formula; symmetry; theory; result
cubic AlVO4 (aluminum vanadate); F-43m; PBEsol; "isotropic shear modulus μ (Hill approximation) 22.61 GPa; Hill-averaged Young's modulus 63.07 GPa; elastic modulus C11 118.6 GPa; elastic modulus C12 90.44 GPa; elastic modulus C44 31.07 GPa"
tetragonal LaAg2Ga2; I4/mmm; PET-MAD-S 1.6 (machine-learned potential); "isotropic shear modulus μ (Hill approximation) 30.56 GPa; Hill-averaged Young's modulus 81.56 GPa; elastic modulus C11 120.6 GPa; elastic modulus C12 60.99 GPa; elastic modulus C13 69.92 GPa; elastic modulus C33 98.52 GPa"